Simulation summary

ωB97X-D3(BJ) predicts that the reactant complex of the gas-phase addition MoOCl4 + SiH3N(CH3)2 → Mo(N(CH3)2)(SiH3O)Cl4 (singlet state) has a molar entropy at 298 K and 1 bar referenced to the isolated reactants of -194.2 J/(mol K) and a Σq_Hirshfeld (atoms of reactant 1) of -0.15 e. PBEsol ΔSCF on r²SCAN+rVV10 geometries predicts that a C atom (in a molecule with no bond to the surface; bonded to 3 H and N; one of 6 alike) of intact adsorbed ZrCp(NMe2)3 on α-cristobalite SiO₂ (101) with a trimethylsiloxy grafting density of 2.4 nm⁻² and a surface OH density of 2.4 nm⁻² (surface concentration Γ = 0.61 nm⁻²) (remark: not checked against measurements; one of several forms of this termination) has a C 1s core-level shift relative to C bonded to 3 H and N in gas-phase ZrCp(NMe2)3 of -0.87 eV.